FeTaTe2 (P21/c, No. 14) by r2SCAN+rVV10 (remark: metallic, and in good metals electrons carry most of the heat) => bulk/shear modulus ratio 2.22, longitudinal wave velocity 2.68 km/s, transverse sound velocity 1.42 km/s, mean sound speed 1.59 km/s, θ_Debye 165 K, amorphous limit of the lattice thermal conductivity 0.37 W m⁻¹ K⁻¹
Tl2Te3O7 (P-1, No. 2) by DFT-r2SCAN => bulk/shear modulus ratio 1.61, longitudinal wave velocity 2.53 km/s, transverse sound velocity 1.47 km/s, mean sound speed 1.63 km/s, θ_Debye 184 K, amorphous limit of the lattice thermal conductivity 0.44 W m⁻¹ K⁻¹
ZrVO4 (P2/c, No. 13) by r2SCAN+U => bulk/shear modulus ratio 2.36, longitudinal wave velocity 8.19 km/s, transverse sound velocity 4.26 km/s, mean sound speed 4.77 km/s, θ_Debye 650 K, amorphous limit of the lattice thermal conductivity 2.0 W m⁻¹ K⁻¹
SrIrGaAl3 (Pmma, No. 51) by DFT-r2SCAN (remark: metallic, and in good metals electrons carry most of the heat) => bulk/shear modulus ratio 1.44, longitudinal wave velocity 4.74 km/s, transverse sound velocity 2.85 km/s, mean sound speed 3.15 km/s, θ_Debye 347 K, amorphous limit of the lattice thermal conductivity 0.80 W m⁻¹ K⁻¹